DFT results

[LDA] ordered Hg0.5Zn0.5S0.75Se0.25 (P3m1, no. 156): polycrystalline shear modulus in the Voigt-Reuss-Hill approximation = 22.16 GPa, E_VRH = 60.03 GPa, elastic stiffness coefficient c11 = 91.97 GPa, elastic stiffness coefficient c12 = 52.87 GPa, elastic stiffness coefficient c13 = 50.41 GPa, elastic stiffness coefficient c33 = 134.0 GPa
[r²SCAN] ThCr2Si2-type LaPd2As2, under biaxial strain of +3% in the (001) plane: cell volume per atom = 20.1 Å3/atom